DFT results

compound	space group	theory	crystallographic density D<sub>x</sub> [g/cm3]	mean NN distance [Å]	lattice constant a [Å]	length of lattice vector c [Å]	mean distance d<sub>avg</sub> of the 4 nearest atoms from the Cr site [Å]
Li2CrCoP2	P-4m2	DFT-PBE	3.728	2.387	3.717	6.021	2.280